{"compound": "ThOTe", "space_group": "P4/nmm", "method": "r2SCAN", "shear modulus μ [GPa]": 29, "elastic modulus (E) [GPa]": 68}
{"compound": "niobium vanadium phosphide NbVP", "space_group": "Pnma, no. 62", "system": "(112) slab", "method": "r2SCAN", "work function φ [eV]": 4.16}
{"compound": "RuNbO4", "space_group": "Cmmm", "method": "r2SCAN", "area-weighted mean surface energy from the Wulff construction [J m⁻²]": 1.16, "relative area of the most exposed facet family in the Wulff construction [%]": 26, "Wulff shape flatness": 1.37, "Wulff shape elongation": 1, "sphericity (Wulff construction)": 0.92, "energy of formation for a particle 5 nanometres in size [eV per atom]": -1.928}
{"compound": "SnB4O7", "space_group": "Pmn2_1, no. 31", "method": "HSE06", "calculated direct band gap [eV]": 5.42, "crystallographic density Dx [g/cm3]": 4.45, "formation energy ΔEcp relative to the most competing phases [meV atom⁻¹]": 10, "measured": "density 4.44 g/cm³ (β, calculated from X-ray cell)"}
{"compound": "tantalum vanadium germanide Ta4VGe3", "space_group": "I4/mcm, no. 140", "system": "(321) slab", "method": "r2SCAN", "γ_surf [J m⁻²]": 2.15}
{"compound": "Li4Tb3Sn4 intermetallic", "space_group": "Immm, no. 71", "system": "(011) slab", "method": "r2SCAN", "remark": "on (011), N next to Tb, H to Sn and Tb", "Ea(NH3* dissociation, r2SCAN) [eV]": 1.05, "r2SCAN transition-state energy for NH3 dissociation [eV]": -0.05}
{"compound": "ordered CdTe0.2S0.8", "space_group": "I-4, no. 82", "method": "r2SCAN", "shear modulus μ [GPa]": 16, "elastic modulus (E) [GPa]": 45}
{"compound": "Ca8La8Co7Nb8VO48", "space_group": "P1, no. 1", "method": "r2SCAN+U", "formation energy [eV per atom]": -3.07}
{"compound": "BiScS3", "space_group": "Pnma", "method": "r2SCAN+rVV10", "shear modulus μ [GPa]": 24, "elastic modulus (E) [GPa]": 61}
{"compound": "Rh4Pt5 intermetallic", "space_group": "I4/mmm, no. 139", "method": "r2SCAN", "volume [A^3/atom]": 14.7}
{"compound": "verbeekite (PdSe2)", "system": "Li at an interstitial site", "method": "the study of a defect (r2SCAN, against HSE06's band edges)", "formation energy of the defect with the Fermi level at mid-gap, under growth conditions that favour it [eV]": 0.45, "interstitial E_f at EF = Eg/2 (elemental chemical potential) [eV]": -1.60}
{"compound": "strontium nickel ruthenium oxide Sr16Ni15RuO48", "space_group": "P1, no. 1", "method": "r2SCAN+U", "B0 [GPa]": 93}
{"compound": "Gd4O4(BO3)Cl", "space_group": "P2_1/c, no. 14", "method": "r2SCAN", "formation energy [eV per atom]": -3.50}
{"compound": "Zn2GeO4", "space_group": "P4122", "method": "HSE06", "calculated band gap [eV]": 3.70, "measured": "Zn2GeO4 (R-3): band gap 4.9 eV (300 K)"}
{"compound": "nickel gallium oxide Ni2GaO4", "space_group": "Fd-3m, no. 227", "method": "PBEsol", "volume [A^3/atom]": 9.7}
{"compound": "NiRh3Cd2 intermetallic", "space_group": "R-3m, no. 166", "system": "(01-12) slab, spin-restricted", "method": "r2SCAN", "work function φ [eV]": 4.54}
{"compound": "HoCuAl intermetallic", "space_group": "P-62m, no. 189", "system": "(0001) slab", "method": "r2SCAN", "γ_surf [J m⁻²]": 1.62}
{"compound": "TlSr2La2Ni2O9", "space_group": "Fmm2, no. 42", "method": "r2SCAN", "crystallographic density Dx [g/cm3]": 7.06, "formation energy ΔEcp relative to the most competing phases [meV atom⁻¹]": 19, "atomization energy per atom [eV per atom]": 5.43, "density of states at the Fermi level [per eV per atom]": 0.08}
{"compound": "palladium thallium telluride Pd2TlTe", "space_group": "Pmma, no. 51", "method": "r2SCAN+rVV10", "crystallographic density Dx [g/cm3]": 10.64, "formation energy ΔEcp relative to the most competing phases [meV atom⁻¹]": 15, "atomization energy per atom [eV per atom]": 3.74, "density of states at the Fermi level [per eV per atom]": 0.44}
{"compound": "cesium bismuth copper sulfide CsBi2CuS4", "space_group": "Cmc2_1, no. 36", "method": "the study of doping limits (r2SCAN+rVV10, against HSE06's band edges)", "n-type doping limit below the conduction band minimum [eV]": 0.27, "p-type Fermi level limit above Ev [eV]": 0.16}
{"compound": "C15b MgCu4Sn", "method": "r2SCAN", "volume [A^3/atom]": 14.2}
{"compound": "magnesium zinc oxide Mg2ZnO3", "space_group": "Immm, no. 71", "method": "the study of doping limits (r2SCAN, against HSE06's band edges)", "p-type Fermi level limit above Ev [eV]": 0.29, "n-type doping limit below the conduction band minimum [eV]": 0.91, "min(n-type doping limit below CBM, p-type doping limit above VBM) [eV]": 0.29}
{"compound": "tantalum cobalt boride TaCoB", "space_group": "Pmmn, no. 59", "system": "(102) slab", "method": "r2SCAN", "E_ads(H) from r2SCAN [eV]": -1.03, "r2SCAN-calculated adsorption energy E_ads for OH [eV]": -1.917, "r²SCAN adsorption energy difference ΔE_H − ΔE_OH [eV]": 0.89}
{"compound": "Chevrel-phase Mo3Te4", "system": "(11-23) slab", "method": "RPBE", "work function φ [eV]": 4.92}